Q: What does PBEsol ΔSCF on r2SCAN+rVV10 geometries give for an F atom (bonded to Al of the surface) of intact adsorbed SF4 on amorphous Al2O3 with 7.2 OH per nm² (coverage 0.90 per nm²) (remark: its lab check passed, but had no case like this; one small patch, and a learned potential made the glass; the surface is metastable, as it has a lower form; partly dissociated, with a bond stretched by over 18%; at best metastable, as a reacted form is lower)?
A: The core-level F 1s binding energy (from the vacuum level of the adsorbate-free surface, calibrated to one measured line) is 690.60 eV.